DFT results

Ag2CuAl2 [No. 160], neutral Ag-on-Cu antisite, 35-site supercell by PBEsol => electronic DOS in a window of about ±0.4 eV centered on the Fermi energy 0.291 states/eV per atom
InGaTe3 [No. 9], (010) facet, 19.2 Å slab by PBEsol => electron affinity χ 4.30 eV
ordered Sc0.4Al0.6N [No. 44], neutral Al monovacancy (site 1 of 2), relative to the pure elements, supercell of 50 atoms by HSE06 (remark: doubtful: it includes the strain energy of another functional's geometry) => energy of formation 9.37 eV
zinc-blende MgTe by LDA => calculated maximum gap around the Fermi energy 2.351 eV, calculated gap between the highest occupied and lowest unoccupied levels 2.351 eV; vs experiment: band gap 3.4 eV (zincblende, direct, low temperature)